Task: estimate the HSE06 hybrid DFT result for W replacing In near the interface of an amorphous HfO2 layer on amorphous In3GaZn2O8 (1.3 Å from interface 1 on the amorphous In3GaZn2O8 side) (remark: one site in one model; one charge is only metastable; the glass itself may hold the carrier; includes a wider rearrangement of the stack; this method missed its lab check).
Answer: transition level above valence band of amorphous In3GaZn2O8 (+3/+2) 2.49 eV, transition level above valence band of amorphous In3GaZn2O8 (+3/+1) 2.41 eV, transition level above valence band of amorphous In3GaZn2O8 (+2/+1) 2.33 eV and transition level above valence band of amorphous In3GaZn2O8 (+1/0) 2.70 eV

Q: What does r2SCAN meta-GGA give for V_O with added S near the a-Al2O3/a-In3GaZn2O8 interface (0.4 Å from interface 1 on the amorphous In3GaZn2O8 side) (remark: one site in one model; the glass itself may hold the carrier; the passivant doesn't stay bonded at the defect; includes a wider rearrangement of the stack; an unsure charge correction; the same calculation in HSE06 missed its lab check)?
A: The transition level above valence band of amorphous In3GaZn2O8 (+4/+2) is 0.83 eV and the transition level above valence band of amorphous In3GaZn2O8 (+4/0) is 0.91 eV.